compound	space group	theory	volume [Å^3/atom]
MoPtSi	Pnma, #62	PET-MAD-S 1.6 (machine-learned potential)	14.3